Computed values

[r²SCAN+D3(BJ)] W2MoS2Se2Te2 (P3m1): unit cell dimension a = 3.320 Å, length of lattice vector c = 20.47 Å, density = 7.999 g/cm^3, average nearest-neighbour interatomic distance = 2.554 Å
[optB88-vdW] V2CoNiSi2 (P-4m2), +1% biaxial strain in the (001) plane: density of states within about 0.2 eV of the Fermi energy = 1.071 states/eV per atom, maximum local spin moment = 0.312 μ_B
[N12] K2H4CoS2O10 (P-1, #2): mean atomic volume = 11.6 Å³/atom
[r2SCAN] Hf2Cu2PbSiAs2 (P-4m2, #115), fixed Hf2Cu2GeSiAs2 cell: K_0 = 168 GPa